Calculated properties

Within PET-OMat-S+D3(BJ) (machine-learned potential), MgB2SeS3 (Cm) (+1.5% biaxial strain in the (100) plane) is found to have an energy difference ΔE with respect to the unstrained lattice of 2.733 meV atom⁻¹ and a mean biaxial stress (tension positive) of 1.680 GPa.

Within PET-MAD-S 1.6+D3(BJ) (machine-learned potential), anatase TiO2 (+1.5% uniaxial strain along [100], other dimensions held) is found to have an energy difference ΔE with respect to the unstrained lattice of 2.527 meV atom⁻¹ and a uniaxial stress (tension positive) of 4.741 GPa.

ordered Hf0.5Ti0.5Se2 (P2/m) (+2% biaxial strain in the (100) plane) was studied in r2SCAN+D3(BJ), where its energy difference ΔE with respect to the unstrained lattice equals 8.145 meV atom⁻¹ and its mean biaxial stress (tension positive) equals 2.717 GPa.

Within GFN1-xTB (tight binding), SiC (P42/mnm) (-0.8% biaxial strain in the (001) plane) is found to have an energy difference ΔE with respect to the unstrained lattice of 1.839 meV atom⁻¹ and a mean biaxial stress (tension positive) of -3.111 GPa.

Within MACE-MPA-0 (machine-learned potential), Rb2K3AgO2Te (Pmm2) (+2% biaxial strain in the (100) plane) is found to have an energy difference ΔE with respect to the unstrained lattice of 3.806 meV atom⁻¹ and a mean biaxial stress (tension positive) of 0.891 GPa.

Within GGA-PBEsol, Ba2SrPbSe4 (P2/m) (+2.25% biaxial strain in the (001) plane, other dimensions held) is found to have an energy difference ΔE with respect to the unstrained lattice of 9.535 meV atom⁻¹ and a mean biaxial stress (tension positive) of 2.025 GPa.

Cd3Se2Te (P3m1) (+1.5% biaxial strain in the (0001) plane) was studied in WC, where its energy difference ΔE with respect to the unstrained lattice equals 3.173 meV atom⁻¹ and its mean biaxial stress (tension positive) equals 1.094 GPa.

Within r²SCAN, ZnSeF (C2) (+2.4% biaxial strain in the (001) plane) is found to have an energy difference ΔE with respect to the unstrained lattice of 4.272 meV atom⁻¹ and a mean biaxial stress (tension positive) of 1.313 GPa.